Simulation summary

r²SCAN run on K2MoO3F2 in Pna21 finished: D_calc = 3.51 g/cc, energy relative to competing phases = -9 meV per atom, atomization energy per atom = 4.79 eV atom⁻¹
r²SCAN run on SnNi2Zr2 in P4/mbm, #127 finished: D_calc = 8.14 g/cc, energy relative to competing phases = 46 meV per atom, atomization energy per atom = 5.38 eV atom⁻¹, D(EF) = 0.46 per eV per atom
r²SCAN run on ZrP2O6 in R-3, #148 finished: D_calc = 3.00 g/cc, energy relative to competing phases = 23 meV per atom
r²SCAN run on CaZnTi2O6 in R3 finished: D_calc = 4.54 g/cc, energy relative to competing phases = 55 meV per atom, atomization energy per atom = 6.00 eV atom⁻¹
r²SCAN run on CaSrNH in R3m, #160 finished: D_calc = 3.32 g/cc, energy relative to competing phases = 19 meV per atom, atomization energy per atom = 3.59 eV atom⁻¹
r²SCAN+rVV10 run on TlSeCN in P4/nmm, #129 finished: D_calc = 5.45 g/cc, energy relative to competing phases = 324 meV per atom, atomization energy per atom = 4.26 eV atom⁻¹; vs experiment: TlSeCN (phase not stated): density = 5.64 g/cm³ (293 K)
r²SCAN run on YScO3 (yttrium orthoscandate) in Pnma, #62 finished: D_calc = 4.93 g/cc, energy relative to competing phases = 15 meV per atom, atomization energy per atom = 7.19 eV atom⁻¹; vs experiment: density = 4.931 g/cm³ (perovskite, from unit-cell volume)
r²SCAN run on Zn2GeO4 (zinc orthogermanate) in I-42m, #121 finished: D_calc = 4.85 g/cc, energy relative to competing phases = 55 meV per atom, atomization energy per atom = 4.30 eV atom⁻¹; vs experiment: Zn2GeO4 (R-3): density = 4.823 g/cm³
r²SCAN run on BaIr2B2 in I4/mmm finished: D_calc = 10.15 g/cc, energy relative to competing phases = -32 meV per atom, atomization energy per atom = 6.34 eV atom⁻¹, D(EF) = 0.23 per eV per atom
r²SCAN run on ScHf3B2N3 in P3m1 finished: D_calc = 10.82 g/cc, energy relative to competing phases = 22 meV per atom, atomization energy per atom = 7.24 eV atom⁻¹, D(EF) = 0.19 per eV per atom
r²SCAN run on Si6XeO12 in R-3, #148 finished: D_calc = 2.51 g/cc, energy relative to competing phases = 9 meV per atom, atomization energy per atom = 6.12 eV atom⁻¹
r²SCAN run on Pb2InTl in R-3m, #166 finished: D_calc = 10.19 g/cc, atomization energy per atom = 2.53 eV atom⁻¹, D(EF) = 0.407 per eV per atom
r²SCAN run on Au2SrSi2 in I4/mmm, #139 finished: D_calc = 9.00 g/cc, energy relative to competing phases = 7 meV per atom, atomization energy per atom = 4.12 eV atom⁻¹, D(EF) = 0.296 per eV per atom
r²SCAN+rVV10 run on Sn2Zn2SbP3 in Pmm2, #25 finished: D_calc = 4.98 g/cc, energy relative to competing phases = 38 meV per atom, atomization energy per atom = 3.15 eV atom⁻¹
PBEsol run on GaNb2TaB4 in P-6m2, #187 finished: D_calc = 8.98 g/cc, D(EF) = 0.35 per eV per atom
r²SCAN run on Nb6Zr3Ge2C7 in P-3m1, #164 finished: D_calc = 7.43 g/cc, energy relative to competing phases = 24 meV per atom, atomization energy per atom = 7.23 eV atom⁻¹, D(EF) = 0.34 per eV per atom